First-principles data

LaAu4Al8Si (P4mm) | r2SCAN meta-GGA | formation energy: -0.58 eV per atom
Ca2SnS4 (#55) | r2SCAN meta-GGA | energy above hull: 20 meV/atom | cohesive energy: 4.35 eV/atom | density: 3.39 g/cm³ | formation energy with spin-orbit coupling: -1.594 eV/atom [measured: Ca2SnS4 (orthorhombic, Pnma): density = 2.9256 g/cm³ (calculated from X-ray cell)]
Zr6IrIn (#148) | r2SCAN meta-GGA | volume: 21.4 Å³ per atom
Ba3In2PuO9 (P-3m1) | r2SCAN+U | energy above hull: 0.0 meV/atom | density: 7.44 g/cm³
C15H13IN2OS (#2) | r2SCAN+rVV10 | mean electron effective mass: 5.10 electron masses
Y5AlS4 (#87) | r2SCAN meta-GGA | states at the Fermi level per eV per atom of its element (Y 4d): 0.45 | states at the Fermi level per eV per atom of its element (Al 3p): 0.29 | states at the Fermi level per eV per atom of its element (S 3p): 0.059
Sc4Al3Si (#25) | r2SCAN meta-GGA | elastic constant (C44): 36.9 GPa | elastic constant (C55): 35.5 GPa | elastic constant (C66): 91.7 GPa
LiTh2(PO4)3 (#9) | r2SCAN meta-GGA | mean Bader charge (Li): 0.93 e | mean Bader charge (Th): 2.95 e | mean Bader charge (P): 3.88 e | mean Bader charge (O): -1.54 e